Calculated properties

At the r2SCAN+rVV10//rev-vdW-DF2 level, BBB(ads) on IrAl(110) with Al/Ir termination (remark: the same calculation in rev-vdW-DF2 missed its lab check) shows an energy of formation from BH3(g) and H2(g) of -2.58 eV.
At the RPBE//rev-vdW-DF2 level, MoO(C2H5)F3/Mo(110) (remark: the same calculation in rev-vdW-DF2 missed its lab check; some starts fell apart, so it may be short-lived) shows a formation energy referenced to solid Mo and gas-phase CH4, HF, H2O and H2 of -1.04 eV.